PBE+D3 run on PbI2, sheet finished: energy of formation = -0.87 eV/atom
DFT-PBEsol run on WS3 in P4/nmm (remark: doubtful: it includes the strain energy of another functional's geometry) finished: energy of formation = -0.07 eV/atom
DFT-PBEsol run on In2AlP3 in P3m1 (remark: doubtful) finished: energy of formation = -0.30 eV/atom
SevenNet-l3i5 (machine-learned potential) run on Ge2N2O in Cmc21 finished: energy of formation = -0.57 eV/atom
LAK run on WNbO4 in No. 65 (remark: doubtful: it includes the strain energy of another functional's geometry) finished: energy of formation = -2.33 eV/atom
DFT-PBE run on ordered Mg0.75Zn0.25O in No. 12 finished: energy of formation = -2.37 eV/atom
revPBE run on Ni4As3Bi in No. 25 (remark: doubtful: it includes the strain energy of another functional's geometry) finished: energy of formation = -0.16 eV/atom
DFT-r2SCAN run on Al4NiRhMo2 in No. 166 finished: energy of formation = -0.33 eV/atom